Calculated properties

We ran HSE06 on r²SCAN geometries on an O atom (bonded to 3 In at 2.07 to 2.10 Å) in a-InZnO (In:Zn = 5:1) (defect-free, quenched sample 6) (remark: such values missed their lab check; a learned potential made the glass) and found that its ¹⁷O NMR quadrupolar coupling parameter C_Q is 5.09 MHz.

When an O atom (bonded to 2 Ga and 1 Zn; 2.51 Å from the defect) at an O vacancy holding two H (charge 0; as two H on metals; the missing O was bonded to 1 In, 2 Ga and 1 Zn; nearest metals Ga at 2.0 Å, Ga at 2.2 Å, In at 2.3 Å, Zn at 2.8 Å and Ga at 3.4 Å) in amorphous indium gallium zinc oxide with an atomic ratio of In:Ga:Zn = 2:3:1 is calculated with HSE06 on r²SCAN geometries (remark: such values missed their lab check; a learned potential made the glass), the ¹⁷O NMR quadrupolar coupling parameter C_Q is 4.78 MHz.